We ran r²SCAN-D4//ωB97X-D3(BJ) on the gas-phase dissociative electron attachment e⁻ + GeF2(NH2) → GeF(NH2)⁻ + F (remark: not checked against measurements) and found that its thermochemical threshold energy at 0 K is 3.10 eV. When the reaction O-SiHMe2* + H → O-SiHMe(CH2)* + H2 (hydrogen abstraction by a radical; following O-H* + SiH2Me2 → O-SiHMe2* + H2; the grafted Si is bonded to one O of the surface) on α-cristobalite SiO2(101) with a single-silanol density of 4.9 nm⁻² (cell area 1.63 nm²) is calculated with transition-state theory on HSE06-D3(BJ)//r²SCAN+rVV10 with a ωB97M-V cluster correction (remark: not checked against measurements), the log10 of the rate of crossing the barrier in s⁻¹ (from the gas at 1 Torr, per free site, 100 °C) is -0.3, the log10 of the rate of crossing the barrier in s⁻¹ (from the gas at 1 Torr, per free site, 200 °C) is 0.9, the log10 of the rate of crossing the barrier in s⁻¹ (from the gas at 1 Torr, per free site, 300 °C) is 1.7 and the log10 of the rate of crossing the barrier in s⁻¹ (from the gas at 1 Torr, per free site, 400 °C) is 2.3. When gaseous InMeF (name: fluoro(methyl)indium) is calculated with binary-encounter-Bethe (BEB) theory on Hartree-Fock orbitals with an ωB97M-V threshold (remark: not checked against measurements), the total electron-impact ionization cross section at 70 eV is 7.67 Å², the total electron-impact ionization cross section at 100 eV is 7.73 Å², the total electron-impact ionization cross section at 200 eV is 6.59 Å², the total electron-impact ionization cross section at 500 eV is 4.16 Å² and the total electron-impact ionization cross section at 1000 eV is 2.62 Å². We ran HSE06 on a Si atom (bonded to 4 O at 1.60 to 1.61 Å; 4.0 Å into the amorphous SiO2 from the interface) in a stack of SiO2 on Si(001) (model 2) (remark: one small model of the interface) and found that its intrinsic-atomic-orbital (IAO) charge of Si (ground state) is 1.84 e. When gaseous BiH (name: bismuth monohydride) is calculated with binary-encounter-Bethe (BEB) theory on Hartree-Fock orbitals with an ωB97M-V threshold (remark: not checked against measurements), the electron-impact ionization rate coefficient (Maxwellian electrons, kT = 2 eV) is 8.9e-16 m³/s, the electron-impact ionization rate coefficient (Maxwellian electrons, kT = 3 eV) is 4.7e-15 m³/s, the electron-impact ionization rate coefficient (Maxwellian electrons, kT = 5 eV) is 2e-14 m³/s and the electron-impact ionization rate coefficient (Maxwellian electrons, kT = 10 eV) is 6.9e-14 m³/s. When wurtzite Al0.75Sc0.25N alloyed with Ga at 33.3% of the cation sites (0 GPa, one Al20Ga16Sc12N48 quasirandom supercell, spatially uniform +P to −P switching through P6_3/mmc) is calculated with LDA (remark: the same calculation in r2SCAN+rVV10 missed its lab check; real films switch at far lower fields), the intrinsic coercive field from the path's steepest slope (forward) is 20.0 MV/cm and the intrinsic coercive field from the path's steepest slope (backward) is 19.8 MV/cm. When the gas-phase reaction Si(CH3)3(NHSi(CH3)3) + Si(OH)(OSiH3)3 → Si(CH3)3(OSi(OSiH3)3) + Si(CH3)3(NH2) (second reactant: a molecular model of a lone silanol; surface modeled: silica) is calculated with ωB97X-D3(BJ), the Si-N distance (reacting bond in the first reactant) is 1.73 Å, the Si-N Mayer bond order (reacting bond in the first reactant) is 1.08, the Hirshfeld charge on the Si at the reaction site in the first reactant is 0.42 e, the H-O distance (reacting bond in the second reactant) is 0.96 Å and the H-O Mayer bond order (reacting bond in the second reactant) is 0.93. When the gas-phase dissociative ionization e⁻ + nBuNH2 → nPr⁺ (rearranged) + CH2NH2 + 2 e⁻ (parent molecule: butylamine) is calculated with PBE0-D3(BJ)//ωB97X-D3(BJ), the thermochemical threshold energy at 0 K is 10.49 eV.